Calculated properties

Formula & System & Theory & Remark & E_vac − E_VBM [eV] \\
\hline
Sb2 Sn1 Te4 & nanosheet & PBE+SOC & doubtful: the k-points may have missed a band edge, or a crossing of bands & 4.91 \\
germanium selenide & nanosheet & DFT-HSE06 & - & 4.42 \\
Cl4 F2 Zr3 & nanosheet, uniaxial strain εyy = -1.5%, y in-plane and ⊥ shortest lattice vector & PW91 & - & 4.09 \\
S1 Se3 Si1 Sn1 & nanosheet & PW91 & doubtful & 5.97 \\
ordered Hf0.5Ti0.5O3 & nanosheet & DFT-HSE06 & doubtful & 9.32 \\
ordered SnSe0.5S1.5 & nanosheet, +0.75% equibiaxial in-plane strain & revPBE & - & 6.51 \\
Bi2 Sb2 Se1 Te5 & nanosheet & RPBE & - & 5.08 \\
Hf1 Pt1 S4 & nanosheet & DFT-PBE & - & 5.96 \\
Hf2 S2 Se4 Zr1 & nanosheet & DFT-r2SCAN & doubtful & 6.11 \\
chromium tribromide & nanosheet, +1.5% equibiaxial in-plane strain & WC & - & 6.44 \\
Al1 Br6 Cr1 & nanosheet, at the lattice parameters of CrFeBr6 & DFT-PBEsol & - & 6.40 \\
Ga1 In2 Sc3 Se6 Te3 & nanosheet & DFT-PBEsol & doubtful & 5.33 \\
S1 Se1 W1 & nanosheet, -1% equibiaxial in-plane strain & SCAN & doubtful & 5.96 \\
BiSb5Se3Te6 & sheet, -0.75% uniaxial strain along a shortest lattice vector & DFT-PBEsol & doubtful: the k-points may have missed a band edge, or a crossing of bands & 5.00 \\
Ga5 In1 Se1 Te5 & nanosheet, +1.5% equibiaxial in-plane strain & DFT-PBEsol & doubtful & 5.30 \\
Bi2 Se1 Te2 & nanosheet & DFT (LDA) & doubtful & 6.00 \\
ordered PbS0.5Se0.5 & nanosheet & HSE06@PBE & doubtful & 4.56 \\
Ge1 Se6 Sn2 & nanosheet, +6% equibiaxial in-plane strain & HSE06@PBE & doubtful: the k-points may have missed a band edge, or a crossing of bands & 6.82 \\
germanium diiodide & nanosheet, at the lattice parameters of SnI2 & DFT-HSE06 & - & 6.85 \\
S1 Se1 Zr1 & nanosheet & DFT-PBE & - & 5.96 \\
cadmium bromide & nanosheet & revPBE+D3(BJ) & - & 7.09 \\
ordered Hf0.75Ti0.25S2 & nanosheet & DFT-r2SCAN & - & 6.59 \\
antimony telluride & nanosheet & DFT (LDA) & - & 5.11 \\
GST124 & nanosheet, -2% equibiaxial in-plane strain & DFT-PBEsol & doubtful & 4.34 \\
In4 S1 Se1 Te2 & nanosheet, ε = +1.5% along the shortest lattice translation, zero transverse strain & HSE06@PBE & doubtful & 5.71 \\
bismuth sulfide & nanosheet, +2.4% equibiaxial in-plane strain & PBE+D3 & - & 6.41 \\
copper(I) chloride & nanosheet & DFT (LDA) & - & 5.59 \\
tin monoxide & nanosheet & HSEsol & - & 6.08 \\
ordered Sn0.5Ge0.5S & nanosheet, uniaxial strain of +1.5% in the sheet plane, transverse to the shortest primitive vector, no Poisson relaxation & DFT-PBE & - & 4.88 \\
ordered W0.5Mo0.5O3 & nanosheet, -1% equibiaxial in-plane strain & rVV10 & doubtful & 8.85 \\
InGaSe2 & sheet & DFT-HSE06 & doubtful & 6.56 \\
lead chloride & nanosheet, ε = +1% along the shortest lattice translation, zero transverse strain & DFT-PBEsol & - & 7.24 \\